With r²SCAN, we obtain for an O atom (bonded to 1 In, 1 Ga and 1 Zn; 3.25 Å from the defect) at interstitial H (charge -1; as H on metal; nearest metals Zn at 1.6 Å, In at 1.9 Å, Zn at 2.4 Å, Zn at 2.5 Å and Ga at 2.9 Å) in amorphous phase of In-Ga-Zn-O with 2:1:3 cation stoichiometry (remark: not checked against measurements; a learned potential made the glass; usually not the lowest form at this charge; without the cell's charged background, about 0.2 eV higher per unit of positive charge; with the core hole its sign may differ) an initial-state O 1s core-level shift (CLS) from the mean O binding energy in the defect-free film of 0.28 eV and an initial-state O 1s core-level shift (CLS) from the same atom's binding energy in the pristine structure of 0.05 eV.

Calculations on an O atom (bonded to 4 In; 2.85 Å from the defect) at interstitial H (charge -1; as a hydroxyl; nearest metals In at 2.4 Å, In at 2.5 Å, In at 2.7 Å, In at 2.9 Å and In at 2.9 Å) in amorphous In2O3 with r²SCAN (remark: not checked against measurements; a learned potential made the glass; it may ionize in a larger cell; metals trap two of the electrons, and in HSE06 such forms are almost never as stable as charge +1; includes a lasting rearrangement of the glass; without the cell's charged background, about 0.2 eV higher per unit of positive charge; with the core hole its sign may differ) yield an initial-state O 1s core-level shift (CLS) from the mean O binding energy in the defect-free film of 0.38 eV and an initial-state O 1s core-level shift (CLS) from the same atom's binding energy in the pristine structure of -0.17 eV.

With r²SCAN, we obtain for an O atom (bonded to 3 Ga and 1 Zn; 3.20 Å from the defect) at interstitial H (charge +1; as a hydroxyl; nearest metals Zn at 2.4 Å, In at 2.6 Å, Zn at 2.8 Å, Ga at 3.2 Å and Ga at 3.4 Å) in amorphous phase of In-Ga-Zn-O with 3:2:1 cation stoichiometry (remark: not checked against measurements; a learned potential made the glass; without the cell's charged background, about 0.2 eV higher per unit of positive charge; with the core hole its sign may differ) an initial-state O 1s core-level shift (CLS) from the mean O binding energy in the defect-free film of 0.46 eV and an initial-state O 1s core-level shift (CLS) from the same atom's binding energy in the pristine structure of 0.02 eV.

With r²SCAN, we obtain for an O atom (bonded to 3 In and 1 Zn; 3.07 Å from the defect) at an O vacancy holding one H (charge +1; as H on metal; the missing O was bonded to 1 In, 1 Ga and 1 Zn; nearest metals Ga at 1.8 Å, Zn at 2.0 Å, In at 2.2 Å, In at 3.3 Å and In at 3.7 Å) in amorphous In-Ga-Zn oxide (In:Ga:Zn = 10:1:1) (remark: not checked against measurements; a learned potential made the glass; the structure isn't a minimum in HSE06; without the cell's charged background, about 0.2 eV higher per unit of positive charge; with the core hole its sign may differ) an initial-state O 1s core-level shift (CLS) from the mean O binding energy in the defect-free film of 0.36 eV and an initial-state O 1s core-level shift (CLS) from the same atom's binding energy in the pristine structure of 0.02 eV.

Calculations on an O atom (bonded to 2 Ga and 1 Zn; 2.79 Å from the defect) at an O vacancy holding one H (charge -1; as H on metal; the missing O was bonded to 1 Ga and 3 Zn; nearest metals Zn at 1.9 Å, Zn at 2.0 Å, Ga at 2.1 Å, Zn at 2.7 Å and Ga at 2.8 Å) in amorphous phase of In-Ga-Zn-O with 1:3:6 cation stoichiometry with r²SCAN (remark: not checked against measurements; a learned potential made the glass; metals trap two of the electrons, and in HSE06 such forms are almost never as stable as charge +1; without the cell's charged background, about 0.2 eV higher per unit of positive charge; with the core hole its sign may differ) yield an initial-state O 1s core-level shift (CLS) from the mean O binding energy in the defect-free film of 0.19 eV and an initial-state O 1s core-level shift (CLS) from the same atom's binding energy in the pristine structure of -0.04 eV.

Calculations on an O atom (bonded to 2 Ga and 1 Zn; 3.65 Å from the defect) at interstitial H (charge +1; as a hydroxyl; nearest metals Zn at 2.3 Å, Ga at 2.6 Å, In at 2.6 Å, In at 2.7 Å and Ga at 2.9 Å) in amorphous phase of In-Ga-Zn-O with 2:3:1 cation stoichiometry with r²SCAN (remark: not checked against measurements; a learned potential made the glass; without the cell's charged background, about 0.2 eV higher per unit of positive charge; with the core hole its sign may differ) yield an initial-state O 1s core-level shift (CLS) from the mean O binding energy in the defect-free film of -0.03 eV and an initial-state O 1s core-level shift (CLS) from the same atom's binding energy in the pristine structure of 0.14 eV.

With r²SCAN, we obtain for an O atom (bonded to 2 In and 1 Ga; 2.81 Å from the defect) at an O vacancy holding one H (charge -1; as H on metal; the missing O was bonded to 3 Ga; nearest metals Ga at 2.0 Å, Ga at 2.2 Å, Ga at 2.2 Å, Ga at 3.4 Å and In at 3.5 Å) in indium gallium oxide (amorphous, 1 In per 5 Ga) (remark: not checked against measurements; a learned potential made the glass; it may ionize in a larger cell; metals trap two of the electrons, and in HSE06 such forms are almost never as stable as charge +1; without the cell's charged background, about 0.2 eV higher per unit of positive charge; with the core hole its sign may differ) an initial-state O 1s core-level shift (CLS) from the mean O binding energy in the defect-free film of -0.92 eV and an initial-state O 1s core-level shift (CLS) from the same atom's binding energy in the pristine structure of -0.01 eV.

Calculations on an O atom (bonded to 2 In and 2 Zn; 2.91 Å from the defect) at an O vacancy holding one H (charge -1; as H on metal; the missing O was bonded to 1 In and 2 Zn; nearest metals Zn at 1.8 Å, Zn at 2.0 Å, In at 2.1 Å, In at 3.3 Å and Ga at 3.4 Å) in amorphous phase of In-Ga-Zn-O with 3:1:2 cation stoichiometry with r²SCAN (remark: not checked against measurements; a learned potential made the glass; it may ionize in a larger cell; metals trap two of the electrons, and in HSE06 such forms are almost never as stable as charge +1; without the cell's charged background, about 0.2 eV higher per unit of positive charge; with the core hole its sign may differ) yield an initial-state O 1s core-level shift (CLS) from the mean O binding energy in the defect-free film of -0.01 eV and an initial-state O 1s core-level shift (CLS) from the same atom's binding energy in the pristine structure of 0.03 eV.